{"formula": "Pd4MgAl3", "sg": "#229", "xc": "DFT (PBEsol)", "density of states within about 0.4 eV of the Fermi level [states/eV per atom]": 0.352, "shear modulus (Hill average) [GPa]": 47.11, "Young's modulus (Hill average) [GPa]": 128.3, "highest zone-centre vibration of the computed cell [cm⁻¹]": 321.4, "Poisson's ratio (Hill average)": 0.361, "longitudinal speed of sound in a polycrystal [km/s]": 5.322}
{"formula": "Sc3HfAl8", "sg": "#160", "case": "point defect Mg_Sc (next to 12 Al, 1 Hf and 3 Sc), 1 in every 12 substituted", "xc": "HSE06 hybrid DFT", "density of states within about 0.4 eV of the Fermi level [states/eV per atom]": 0.384}
{"formula": "W2GaSi3", "sg": "#99", "xc": "DFT (PBEsol)", "density of states within about 0.4 eV of the Fermi level [states/eV per atom]": 0.316}
{"formula": "Ca4Rh4In15Sn", "sg": "#38", "xc": "optB88-vdW", "density of states within about 0.4 eV of the Fermi level [states/eV per atom]": 0.270}
{"formula": "Ti4Nb3", "sg": "#11", "xc": "HSE06 hybrid DFT", "density of states within about 0.4 eV of the Fermi level [states/eV per atom]": 1.095}
{"formula": "Ca2Ni3P4", "sg": "#115", "xc": "HSE06 hybrid DFT", "density of states within about 0.4 eV of the Fermi level [states/eV per atom]": 0.342}
{"formula": "Ca4Al3Si", "sg": "Pmm2", "case": "Ga substituting for Si, 1 in 4", "xc": "BEEF-vdW", "density of states within about 0.4 eV of the Fermi level [states/eV per atom]": 0.607}
{"formula": "La2Al2Ge", "sg": "#63", "case": "point defect Ge_i (q = 0), 30-atom supercell", "xc": "DFT-LDA", "density of states within about 0.4 eV of the Fermi level [states/eV per atom]": 0.584}
{"formula": "Hf4Cr2CN5", "sg": "#164", "case": "point defect C_i (q = 0), 48-atom supercell", "xc": "r²SCAN-L", "remark": "doubtful", "density of states within about 0.4 eV of the Fermi level [states/eV per atom]": 0.271, "spin polarisation near the Fermi level [%]": -28.94, "net spin moment of the cell [μB]": 13.9, "largest spin moment on one atom [μB]": 2.388}
{"formula": "La4AgZn3", "sg": "#123", "case": "point defect Y_La (next to 4 Ag, 6 La and 4 Zn), 1 in every 16 substituted", "xc": "HSE03", "density of states within about 0.4 eV of the Fermi level [states/eV per atom]": 0.841}
{"formula": "Pb2ZrNbO6", "sg": "#160", "case": "point defect Au_Pb (site 1 of 2), 1 in every 8 substituted", "xc": "DFT (PBEsol)", "density of states within about 0.4 eV of the Fermi level [states/eV per atom]": 0.258}
{"formula": "Nb5Mo3", "sg": "#123", "case": "point defect V_Nb (q = 0) (site 2 of 3), 32-atom supercell", "xc": "DFT (PBEsol)", "density of states within about 0.4 eV of the Fermi level [states/eV per atom]": 0.905}
{"formula": "Sn2Te3", "sg": "R-3m", "xc": "rVV10", "density of states within about 0.4 eV of the Fermi level [states/eV per atom]": 0.607}
{"formula": "Fe7Pt3Ni2", "sg": "#10", "case": "point defect V_Fe (q = 0) (site 2 of 5), 24-atom supercell", "xc": "HSE06 hybrid DFT", "remark": "doubtful: the cells may be in different spin or electronic states, so their differences needn't come from the stated change", "density of states within about 0.4 eV of the Fermi level [states/eV per atom]": 0.331, "spin polarisation near the Fermi level [%]": -48.57, "net spin moment of the cell [μB]": 46.51, "largest spin moment on one atom [μB]": 3.459}
{"formula": "Nb4WC2N3", "sg": "P3m1", "case": "Si substituting for C (site 2 of 2), 25% Si", "xc": "rev-vdW-DF2", "density of states within about 0.4 eV of the Fermi level [states/eV per atom]": 0.347}
{"formula": "MgY3Zn4", "sg": "R-3m", "case": "Mn substituting for Mg, 1 in 4", "xc": "DFT (PBEsol)", "density of states within about 0.4 eV of the Fermi level [states/eV per atom]": 0.682, "spin polarisation near the Fermi level [%]": -4.64, "net spin moment of the cell [μB]": 4.068, "largest spin moment on one atom [μB]": 4.022}
{"formula": "Ti3Mn8Ga", "sg": "#156", "case": "point defect Zr_Ti (next to 12 Mn and 4 Ti), 1 in every 9 substituted", "xc": "HSE06 hybrid DFT", "remark": "doubtful: the cells may differ in a second way, such as a distortion that only some of them made, so their differences needn't come from the stated change", "density of states within about 0.4 eV of the Fermi level [states/eV per atom]": 0.563}
{"formula": "WPtCu", "sg": "#129", "case": "point defect Cu_W (q = 0), 54-atom supercell", "xc": "DFT (PBEsol)", "density of states within about 0.4 eV of the Fermi level [states/eV per atom]": 0.445}
{"formula": "Ba2TiNbO6", "sg": "#123", "case": "point defect Ti_i (q = 0), 30-atom supercell", "xc": "DFT (PBEsol)", "density of states within about 0.4 eV of the Fermi level [states/eV per atom]": 0.328}
{"formula": "LaNi6Cu6", "sg": "#12", "case": "point defect V_Cu (q = 0) (site 3 of 3), 26-atom supercell", "xc": "HSE06 hybrid DFT", "density of states within about 0.4 eV of the Fermi level [states/eV per atom]": 0.398}
{"formula": "ZrTa2AlC2", "sg": "#194", "case": "point defect O_i (q = 0), 48-atom supercell", "xc": "r²SCAN+rVV10", "remark": "doubtful: the average over energy may be far from the value at the Fermi level itself, and can even change the other way", "density of states within about 0.4 eV of the Fermi level [states/eV per atom]": 0.264}
{"formula": "Nb2W3Si3C8", "sg": "P3m1", "xc": "r²SCAN+D3(BJ)", "density of states within about 0.4 eV of the Fermi level [states/eV per atom]": 0.431}
{"formula": "Ca2Au3Zn6", "sg": "#157", "case": "point defect V_Ca (q = 0), 33-atom supercell", "xc": "HISS", "density of states within about 0.4 eV of the Fermi level [states/eV per atom]": 0.346}
{"formula": "ordered CaMg0.5Zn1.5", "sg": "#194", "case": "point defect V_Ca (q = 0), 36-atom supercell", "xc": "r²SCAN+D3(BJ)-ATM", "density of states within about 0.4 eV of the Fermi level [states/eV per atom]": 0.509}